Computed values

When a neutral N vacancy (site 3 of 7) in Ga6AlN7 (space group Cm) (28-atom cell, from the pure elements) is calculated with DFT (PBEsol), the defect formation enthalpy ΔH_f is 4.06 eV.

When a neutral In antisite on the Pd site (In_{Pd}) (next to 6 In and 3 U) in trigonal UPdIn (space group P31m, trigonal) (relative to the pure elements, supercell of 27 atoms) is calculated with DFT (PBEsol), the defect formation enthalpy ΔH_f is 1.92 eV.

When a neutral K antisite on the Cs site (K_{Cs}) in monoclinic CsKO (space group C2/m, monoclinic) (relative to the pure elements, supercell of 36 atoms) is calculated with r²SCAN-L (remark: doubtful: it includes the strain energy of another functional's geometry), the defect formation enthalpy ΔH_f is 0.07 eV.

When a neutral vacant Li site (Va_{Li}) (site 1 of 2) in rhombohedral ordered LiMg₀.₅Zn₀.₅N (space group R3m, rhombohedral) (relative to the pure elements, supercell of 24 atoms) is calculated with DFT (PBEsol), the defect formation enthalpy ΔH_f is 1.92 eV.

When a neutral Cd vacancy (next to 1 S and 3 Se) in Cd3Zn3TeS3Se2 (space group Cm) (36-atom cell, from the pure elements) is calculated with DFT (PBEsol) (remark: doubtful: it relaxed to a cell whose proportions differ from the given one's by over 8%), the defect formation enthalpy ΔH_f is 3.10 eV.

We ran r²SCAN+D3(BJ)-ATM on a neutral vacant Sb site (Va_{Sb}) in a sheet of MgSb₂F₈ (relative to the pure elements, supercell of 33 atoms) and found that its defect formation enthalpy ΔH_f is 6.03 eV.

We ran N12 on a neutral vacant Ca site (Va_{Ca}) in tetragonal Ca₂RhIn₈ (space group P4/mmm, tetragonal) (relative to the pure elements, supercell of 33 atoms) (remark: doubtful: it includes the strain energy of another functional's geometry) and found that its defect formation enthalpy ΔH_f is 2.09 eV.

We ran HSE06 hybrid DFT on neutral interstitial Ca (Caᵢ) in hexagonal CaPdO₃ (space group P6₃22, hexagonal) (relative to the pure elements, supercell of 30 atoms) (remark: doubtful: it includes the strain energy of another functional's geometry) and found that its defect formation enthalpy ΔH_f is -3.19 eV.

When neutral interstitial Sc (Scᵢ) in monoclinic Sc₂BiSbTe₆ (space group Cm, monoclinic) (relative to the pure elements, supercell of 30 atoms) is calculated with SCAN+rVV10 (remark: doubtful: it includes the strain energy of another functional's geometry), the defect formation enthalpy ΔH_f is -1.56 eV.

When a neutral vacant Ge site (Va_{Ge}) (site 1 of 2) in orthorhombic ordered Sn₀.₂₅Si₀.₂₅Ge₀.₅ (space group Pmc2₁, orthorhombic) (relative to the pure elements, supercell of 32 atoms) is calculated with optPBE-vdW (remark: doubtful: it includes the strain energy of another functional's geometry), the defect formation enthalpy ΔH_f is 1.45 eV.

When a neutral vacant Ir site (Va_{Ir}) (next to 4 Co, 3 Ir and 5 Ni) in monoclinic Ir₂Co₅Ni₃ (space group Cm, monoclinic) (relative to the pure elements, supercell of 30 atoms) is calculated with SevenNet-0 (machine-learned potential), the defect formation enthalpy ΔH_f is 1.23 eV.

We ran DFT (PBEsol) on a neutral vacant Ta site (Va_{Ta}) (site 3 of 4) in triclinic Zr₃Ta₄C₇ (space group P1, triclinic) (relative to the pure elements, supercell of 42 atoms) and found that its defect formation enthalpy ΔH_f is 6.04 eV.

When a neutral Pt-on-Ag antisite (next to 8 Ag and 4 Pt) in Pt7Ag5 (space group P2/m) (24-atom cell, Pt-rich) is calculated with r²SCAN+SOC (remark: doubtful: it includes the strain energy of another functional's geometry), the defect formation enthalpy ΔH_f is 0.23 eV.

When neutral interstitial Ir (Irᵢ) in tetragonal CaTi₂Ir₂ (space group I4/mmm, tetragonal) (relative to the pure elements, supercell of 25 atoms) is calculated with r2SCAN meta-GGA, the defect formation enthalpy ΔH_f is 0.83 eV.

When a neutral vacant Sb site (Va_{Sb}) (4-fold site) in tetragonal Sr₂Pd₄SnSb₃ (space group P4̄m2, tetragonal) (relative to the pure elements, supercell of 30 atoms) is calculated with r2SCAN meta-GGA, the defect formation enthalpy ΔH_f is 1.66 eV.

We ran OFR2 on a neutral Pd antisite on the Se site (Pd_{Se}) in rhombohedral Pd₂Se₃ (space group R3̄c, rhombohedral) (supercell of 30 atoms, under selenium-rich conditions) (remark: doubtful: it includes the strain energy of another functional's geometry) and found that its defect formation enthalpy ΔH_f is 2.08 eV.